Relaxed structures from a DFT study of a free-standing 1.12 nm thick (0001) film of Re (P63/mmc); 5 atomic layers

They can include metastable forms, forms that only their symmetry keeps from distorting, and reference structures, such as a clean host or a free molecule. Many lattices were held, and may come from another functional.

A film (5 Re atoms), relaxed in PBEsol:
5
Lattice="2.7583 0 0 1.3791 2.3887 0 0 0 23.9" pbc="T T F"
Re 1.379 0.796 7.586
Re 2.758 1.592 9.695
Re 1.379 0.796 11.95
Re 2.758 1.592 14.205
Re 1.379 0.796 16.314

A film (5 Re atoms), relaxed in r2SCAN:
5
Lattice="2.7583 0 0 1.3791 2.3887 0 0 0 23.9" pbc="T T F"
Re 1.379 0.796 7.566
Re 2.758 1.592 9.681
Re 1.379 0.796 11.95
Re 2.758 1.592 14.219
Re 1.379 0.796 16.334
